Simulation summary

Crystal & System & Theory & Remark & Result \\
\hline
bare m-ZrO$_2$($\bar{1}$11) surface & surface O atom (bonded to H and 2 Zr; donating an H bond to O; 0.1 Å above the adsorbate-free surface's top heavy atom) beside reacted H2O (split into OH (on Zr) and H (on O)), θ = 0.75 nm⁻² & HSE06 ΔSCF on r2SCAN+rVV10 geometries & its lab check passed, but had no case like this; other products may be lower & O 1s core ionization energy (relative to the vacuum level of the surface with no adsorbate, calibrated using one experimental peak) 536.13 eV; ΔBE(O 1s) vs. the substrate peak 0.95 eV \\
hydroxylated monoclinic HfO$_2$($\bar{1}$11) surface (2.3 terminal OH/nm², 2.3 bridging OH/nm²) & surface O atom (bonded to 3 Hf, and to Si of the adsorbate; 1.2 Å below the adsorbate-free surface's top heavy atom) beside intact adsorbed SiH4, θ = 0.76 nm⁻² & PBEsol ΔSCF on r2SCAN+rVV10 geometries & its lab check passed, but had no case like this & O 1s core ionization energy (relative to the vacuum level of the surface with no adsorbate, calibrated using one experimental peak) 536.21 eV; ΔBE(O 1s) vs. the substrate peak 0.86 eV \\
α-cristobalite SiO$_2$(101) slab with single (Q3) silanols at a coverage of 4.9 nm⁻² & surface O atom (bonded to H and Si, and to Hf of the adsorbate; donating an H bond to O; level with the adsorbate-free surface's top heavy atom) beside intact adsorbed HfI4, θ = 0.61 nm⁻² & HSE06 ΔSCF on r2SCAN+rVV10 geometries & its lab check passed, but had no case like this & O 1s core ionization energy (relative to the vacuum level of the surface with no adsorbate, calibrated using one experimental peak) 539.14 eV; ΔBE(O 1s) vs. the substrate peak 1.19 eV \\
hydroxylated anatase TiO$_2$ (001) facet with 4.7 singly coordinated OH groups per nm² & surface O atom (bonded to Ti, and to Hf of the adsorbate; accepting an H bond from O; 0.1 Å above the adsorbate-free surface's top heavy atom) beside reacted Hf(NMe2)4 (turned into C8H25HfN4 (with H from the slab, on O and Ti)), θ = 0.78 nm⁻² & HSE06 ΔSCF on r2SCAN+rVV10 geometries & its lab check passed, but had no case like this; the real surface's full reconstruction is left out; other products may be lower & O 1s core ionization energy (relative to the vacuum level of the surface with no adsorbate, calibrated using one experimental peak) 535.51 eV; ΔBE(O 1s) vs. the substrate peak -0.24 eV \\
4H-SiC(0001), with one H on each top Si atom & O atom (in H2O, which has no bond to the surface; bonded to 2 H; accepting an H bond from O) of reacted H2O2 (split into OH (with H from the slab, on Si) and H2O (with no bond to the surface)), coverage 1.02 per nm² & PBEsol ΔSCF on r2SCAN+rVV10 geometries & other products may be lower & O 1s core ionization energy (relative to the vacuum level of the surface with no adsorbate, calibrated using one experimental peak) 539.20 eV \\
OH-terminated amorphous InGaZnO$_4$ (6.9 OH nm⁻²) & surface O atom (bonded to H and Ga, and to Zr of the adsorbate; 0.7 Å below the adsorbate-free surface's top heavy atom) beside intact adsorbed ZrCl4, θ = 0.86 nm⁻² & r2SCAN ΔSCF on r2SCAN+rVV10 geometries & its lab check passed, but had no case like this; one small patch, and a learned potential made the glass; the surface is metastable, as it has a lower form; a bond of the surface opens & O 1s core ionization energy (relative to the vacuum level of the surface with no adsorbate, calibrated using one experimental peak) 536.76 eV; ΔBE(O 1s) vs. the substrate peak 2.22 eV; O 1s BE shift from the substrate line (initial-state part only) 0.93 eV; final-state (screening) contribution to the O 1s binding energy shift from the substrate line 1.29 eV \\
bare IrO2(110) & surface O atom (bonded to 2 Ir; level with the surface's top heavy atom; one of 6 alike) & RPBE ΔSCF on r2SCAN+rVV10 geometries & its lab check passed, but had no case like this; the thin slab distorts & binding energy E$_b$ of the oxygen 1s level with respect to the Fermi energy after calibration to one experimental line 528.53 eV; ΔBE(O 1s) vs. the substrate peak -1.77 eV \\
amorphous HfO$_2$ film with TiN(001) top and bottom electrodes and 5.2 × 10¹⁴ cm⁻² of extra oxygen & O atom (bonded to 2 Ti at 1.85 to 2.08 Å and 1 Hf at 2.06 Å; 2.4 Å from the defect's centre; 1.5 Å outside the electrode's outer plane) at interstitial F (2.5 Å into the amorphous HfO2 from the electrode's outer plane) in a stack & r2SCAN ΔSCF & atoms' shifts narrowly missed their lab check; one small model of the interface; the stack has a lower, rebuilt form; includes a wider rearrangement of the stack; atoms move off their sites; the oxide's binding energies are probably too high & binding energy of the oxygen 1s core level from the Fermi energy, calibrated using one experimental line 529.31 eV \\
pristine (0001) facet of hexagonal-phase La$_2$O$_3$ & surface O atom (bonded to H and 3 La; 0.4 Å above the adsorbate-free surface's top heavy atom) beside reacted acetic acid (split into C2H3O2 (on La) and H (on O)), θ = 0.83 nm⁻² & r2SCAN ΔSCF on r2SCAN+rVV10 geometries & its lab check passed, but had no case like this; other products may be lower; a little less sure, as it converged slowly & O 1s core ionization energy (relative to the vacuum level of the surface with no adsorbate, calibrated using one experimental peak) 535.97 eV \\
O-covered Mo(110) (0.50 ML, threefold sites, 2×1) & O atom (in CHO2; bonded to C, and to 2 Mo of the surface) of reacted HCOOH (split into CHO2 (on Mo) and H (on O)), θ = 0.89 nm⁻² & PBEsol ΔSCF on r2SCAN+rVV10 geometries & other products may be lower & binding energy E$_b$ of the oxygen 1s level with respect to the Fermi energy after calibration to one experimental line 532.19 eV \\
hydroxyl-covered (0001) face of alpha-Al$_2$O$_3$ bearing 15.3 bridged OH groups per square nanometre & O atom (in H2HfO2; bonded to H and Hf; one of 2 alike) of the adsorbed product of the step O-H* + O-Hf(OH)3* → (O)2Hf(OH)2* + H2O (earlier: HfCl4 binds at O-H and loses Cl as HCl, then H2O replaces the grafted group's Cl with OH, releasing HCl (three times)), θ = 0.73 nm⁻² & PBEsol ΔSCF on r2SCAN+rVV10 geometries & its lab check passed, but had no case like this; the product may have lower forms & O 1s core ionization energy (relative to the vacuum level of the surface with no adsorbate, calibrated using one experimental peak) 535.41 eV; ΔBE(O 1s) vs. the substrate peak 1.07 eV \\
amorphous HfO$_2$ film with TaN(001) top and bottom electrodes and 4.8 × 10¹⁴ cm⁻² of extra oxygen & O atom (bonded to 4 Hf at 2.14 to 2.33 Å; 4.2 Å into the amorphous HfO2 from the electrode's outer plane) in a stack & r2SCAN ΔSCF & atoms' shifts narrowly missed their lab check; one small model of the interface; the stack has a lower, rebuilt form; the oxide's binding energies are probably too high & binding energy of the oxygen 1s core level from the Fermi energy, calibrated using one experimental line 531.19 eV \\